{"formula": "Ga-Zn-O in the amorphous phase (Ga:Zn at. ratio 5:1)", "case": "Zn atom (bonded to 4 O; 3.54 Å from the defect) at an O vacancy with one H 2.1 Å away (charge -1; as H on metal; the missing O was bonded to 3 Ga; the metals nearest to the vacant site are Ga at 1.5 Å, Ga at 1.7 Å, Ga at 2.5 Å, Ga at 3.5 Å and Zn at 3.5 Å)", "xc": "LAK on r2SCAN geometries", "remark": "such values missed their lab check; a learned potential made the glass; metals trap two of the electrons; the sign means little, as η is near 1", "⁶⁷Zn quadrupole coupling C_Q (eQV_zz/h) [MHz]": -20.4}
{"formula": "wurtzite gallium nitride", "case": "iron–lithium defect pair (Fe_Ga–Li_Ga), charge -1, spin 3, about Cs symmetry, nucleus: Ga with 4 N at 1.93 to 1.95 Å, 3.19 Å from the atom with the most spin, mean of 2 alike", "xc": "HSE06", "remark": "a state with opposed spins is lower; not HSE06's ground state; the isotropic part lacks core polarization", "gallium-69 contact hyperfine constant [MHz]": -11.1, "⁶⁹Ga anisotropic hyperfine parameter b (A∥ = a + 2b) [MHz]": 0.65}
{"formula": "Si(110) covered with hydrogen except at the reacting site", "case": "loss peak (mostly the Si-H stretch of SiH bonded to three Si) in the infrared difference spectrum (after less before, reacting groups only, field normal to the surface, 20 cm-1 line width) of the step Si2H6(g) → SiH3* + SiH3* (at two bonded surface atoms (bare Si and bare Ge)), 1.3 nm² cell", "xc": "r2SCAN+rVV10", "remark": "the product may have lower forms", "harmonic vibrational wavenumber ν̃ [cm-1]": 2140}
{"formula": "HfZrO4", "sg": "Pc", "case": "Ga on Hf's site next to W on Hf's site, polar orthorhombic phase, Hf and Zr in alternate (001) planes, charge 0, spin 1/2, about C1 symmetry, nucleus: Ga with 6 O at 1.93 to 2.25 Å, part of the defect, 3.71 Å from the atom with the most spin", "xc": "HSE06", "remark": "the isotropic part lacks core polarization", "principal value of A(⁶⁹Ga) closest to zero [MHz]": -0.12, "⁶⁹Ga principal hyperfine coupling constant (second largest in magnitude) [MHz]": -1.04, "⁶⁹Ga A-tensor eigenvalue of largest magnitude [MHz]": -1.12}
{"formula": "bilayer of H-MoSeTe (Se-Mo-Te from the bottom) in AbA CaC stacking", "case": "sites lettered from the bottom, anions in capitals", "xc": "r2SCAN+rVV10", "perpendicular distance between facing atomic planes of neighbouring layers [Å]": 3.426, "rigid-layer shear mode frequency [cm-1]": 14.2, "rigid-layer LBM frequency [cm-1]": 26.0}
{"formula": "pre-reactive complex for gas-phase ligand exchange between RuHCl(CO)3 and BH3 to form RuH2(CO)3 and BH2Cl", "case": "singlet", "xc": "PW6B95-D3(BJ)//ωB97X-D3(BJ)", "remark": "not checked against measurements", "enthalpy relative to the separated reactants at 298 K [kJ/mol]": -61.7}
{"formula": "wurtzite AlN", "sg": "P63mc", "case": "Mg on Al's site next to Mg on Al's site, in its lowest form at each charge", "xc": "HSE06", "remark": "not checked against measurements", "CTL (+1/0) referenced to the valence band edge, cell volume changed hydrostatically by -1.5% [eV]": 0.041, "CTL (+1/0) referenced to the valence band edge, cell volume changed hydrostatically by +1.5% [eV]": 0.067, "(+1/0) charge transition level above the VBM at -2% biaxial strain in the (001) plane [eV]": 0.428, "Fermi level above E_V at which the stable charge state changes between +1 and 0, for the lowest-energy defect orientation at -1% strain under uniaxial stress along [100] [eV]": 0.159, "Fermi level above E_V at which the stable charge state changes between +1 and 0, for the lowest-energy defect orientation at +1% strain under uniaxial stress along [100] [eV]": 0.028}
{"formula": "interstitial W solute atom in hydrogenated amorphous silicon carbonitride SiCN:H (39% H)", "case": "charge +1, mean over cells' lowest sites", "xc": "r2SCAN", "remark": "the glass is a bond-switching model", "QTAIM charge of W [e]": 1.43, "net spin moment [μ_B]": 1}